Calculations on the gas-phase dissociation InMe2(CF3)⁻ → InMe2 + CF3⁻ with ωB97M-V//ωB97X-D3(BJ) (remark: not checked against measurements) yield a dissociation energy (T = 0 K) of 1.98 eV.
Calculations on the gas-phase dissociation C2H5F⁺ → CH2FCH2⁺ (rearranged) + H (parent molecule: fluoroethane) with ωB97M-V//ωB97X-D3(BJ) (remark: not checked against measurements) yield a dissociation energy (T = 0 K) of 0.61 eV.
Calculations on the gas-phase dissociation TaCl4(NEtMe)⁺ → TaCl4⁺ + NEtMe with ωB97M-V//ωB97X-D3(BJ) (remark: not checked against measurements; the ion is at best metastable) yield a dissociation energy (T = 0 K) of 1.99 eV.
Calculations on the gas-phase dissociation TiCp(NH2)2⁻ → Ti(NH2)2⁻ + Cp with ωB97M-V//ωB97X-D3(BJ) (remark: not checked against measurements) yield a dissociation energy (T = 0 K) of 3.79 eV.